First-principles data

[r2SCAN+rVV10 on rescaled rev-vdW-DF2 geometries] substitutional Nb on a top-layer N site of the TiN(100) surface, Nb does not stay on-site when relaxed (remark: the same calculation in rev-vdW-DF2 missed its lab check on pure metals): substitutional energy of Nb in place of N (Nb from bulk Nb, N to NH3 gas − 3/2 H2) = 5.49 eV, segregation energy ΔE_seg referenced to a like site 4.3 Å beneath the surface (negative values favour this site) = -5.81 eV
[rev-vdW-DF2] single sulfur solute atom on a substitutional site 5.2 Å below the (111) surface of molybdenum (remark: this method missed its lab check on pure metals): incorporation energy of S in place of Mo (vs. gaseous H2S less H2 for S, crystalline Mo for the removed atom) = 1.26 eV
[RPBE on rescaled rev-vdW-DF2 geometries] In in place of one Co atom in the top plane of the Co/Si-terminated CoSi2(110) surface, In relaxes off the site (remark: the same calculation in rev-vdW-DF2 missed its lab check on pure metals): energy to replace one cobalt atom with indium, referred to gaseous InH3 less 3/2 H2 and to ferromagnetic solid cobalt = -0.93 eV, segregation energy ΔE_seg referenced to a like site 3.8 Å beneath the surface (negative values favour this site) = -3.02 eV
[rev-vdW-DF2] stepped Ru(10-15) with one Ru atom at a depth of 2.3 Å replaced by Mn (remark: this method missed its lab check on pure metals; its moment differs between functionals, so its structure may too): E_sub (vs. free Mn atom and solid Ru) = -4.16 eV, segregation energy ΔE_seg referenced to a like site 3.9 Å beneath the surface (negative values favour this site) = -0.26 eV
[BEEF-vdW on rescaled rev-vdW-DF2 geometries] Ru in place of one Si atom 5.1 Å below the Si-terminated C49-TiSi2(021) surface, axes a < c < b (remark: the same calculation in rev-vdW-DF2 missed its lab check on pure metals; the real surface would probably be partly covered by its own adatoms): energy to replace one silicon atom with ruthenium using the elemental solids as reservoirs = 0.77 eV
[PBEsol on r2SCAN geometries] potassium in place of an titanium atom in amorphous TiB2, mean value over the sites sampled (remark: not checked against measurements; a learned potential made the glass): E_sub with μ_K and μ_Ti set to the bulk elements = 6.39 eV
[r2SCAN+rVV10 on rescaled rev-vdW-DF2 geometries] Mg_Mo in MoSi2(10-11) (hexagonal, Si termination, site depth 2.4 Å) (remark: the same calculation in rev-vdW-DF2 missed its lab check on pure metals; metastable, as a structure with a displaced host atom lies lower): energy to replace one molybdenum atom with magnesium using the elemental solids as reservoirs = 2.56 eV, segregation energy ΔE_seg referenced to a like site 4.6 Å beneath the surface (negative values favour this site) = -0.26 eV
[BEEF-vdW on rescaled rev-vdW-DF2 geometries] H in place of one Nb atom in the top plane of the Nb(110) surface, H sits at the side of the vacancy, whose formation is included (remark: the same calculation in rev-vdW-DF2 missed its lab check on pure metals; metastable, as the impurity lies lower away from the site): E_f(H_Nb) with μ_H = ½ E(H2, g) and μ_Nb from bulk Nb = 0.70 eV, segregation energy ΔE_seg referenced to a like site 4.6 Å beneath the surface (negative values favour this site) = -1.54 eV